tetragonal Zr4H3F (I-42m)
functional: DFT (r2SCAN)
remark: doubtful: the cell and its end members may not have kept one structure
energy relative to the composition-weighted average of ZrH and ZrF in their P42/mmc forms: -13.24 meV per atom